Simulation summary

Calculations on pyrite-type platinum diphosphide in #205 with PET-OMAD-S (machine-learned potential) yield a formation energy of -0.78 eV per atom. With LAK, we obtain for a neutral P monovacancy (V_{P}) (site 4 of 4) in Al2InP3 in #25 (24-atom cell, from the pure elements) (remark: doubtful: it includes the strain energy of another functional's geometry) a formation energy of 5.12 eV. Calculations on a β-NaFeO2-type magnesium silicon nitride(0 1 0) slab (12.9 Å film) with HSE06@PBE yield an electron affinity of 2.11 eV. With DFT-LDA, we obtain for CrBe2 in #194 (remark: doubtful: it includes the strain energy of another functional's geometry) a formation energy of -0.19 eV per atom.